Simulation summary

| Formula | Space group | Case | Theory | Remark | Result | experiment |
|---|---|---|---|---|---|---|
| tetragonal Ir3Si | I4/mcm | - | MS-PBEl | doubtful: it includes the strain energy of another functional's geometry | formation energy per atom -0.4 eV per atom | formation enthalpy = -36.7 kcal/mol (298 K) |
| monoclinic Mg2ZrTiO6 | C2/m | - | SevenNet-l3i5 (machine-learned potential) | - | min. optical phonon freq. at Γ (imag. as negative) -167.7 cm⁻¹ | - |
| monoclinic Mg2TaN3 | C2/m | - | optB88-vdW | doubtful: it includes the strain energy of another functional's geometry | energy per atom referenced to the C2/c structure -8.35 meV atom⁻¹ | - |
| tetragonal Ga2At3 | I41/amd | biaxial ε∥ = -1.5%, (110) plane | HSE06 hybrid DFT | - | theoretical band gap Eg 0.0 eV | - |
| rhombohedral Ga3Al4Sb7 | R3m | - | optB86b-vdW | doubtful: it includes the strain energy of another functional's geometry | formation energy per atom -0.1 eV per atom | - |
| tetragonal AgTl3As2Se2 | P-4m2 | lattice parameters set to AgIn3As2Se2 values | r2SCAN meta-GGA | - | average nearest-neighbour interatomic distance 2.626 Å; mean Tl-site bond distance (CN = 4) 2.658 Å | - |
| trigonal AlInWO6 | P312 | biaxial ε∥ = +1%, (10-10) plane | BEEF-vdW | - | elastic strain energy 2.350 meV atom⁻¹; direction-averaged in-plane stress σip (positive for tension) 3.690 GPa | - |
| rhombohedral CaY2P | R-3m | - | optB88-vdW | - | average volume per atom 31 Å^3/atom | - |
| rhombohedral CdInPSe | R3m | - | HSE06 hybrid DFT | - | cell parameter a 4.232 Å; c-axis length 21.05 Å; D_calc 5.145 g/cc; average nearest-neighbour interatomic distance 2.576 Å; mean separation ⟨d⟩ between indium and its 4 closest neighbors 2.583 Å | - |
| monoclinic NaLiAu2F8 | C2/m | - | GGA-PBEsol | - | polycrystalline shear modulus in the Voigt-Reuss-Hill approximation 9.31 GPa; E_Hill 25.20 GPa; ω_max(Γ) of the simulation cell 596.6 cm⁻¹; Poisson's ratio from the Hill-averaged bulk and shear moduli 0.352; polycrystalline P-wave velocity 2.723 km s⁻¹; isotropic aggregate VS 1.300 km s⁻¹ | - |
| tetragonal BaFe2C2 | I4/mmm | - | MN12-SX | - | D(E) averaged from about 0.2 eV below to about 0.2 eV above EF 0.301 states/eV per atom | - |
| orthorhombic InGa3P2Bi2 | Amm2 | - | HSE06 hybrid DFT | - | average volume per atom 27 Å^3/atom | - |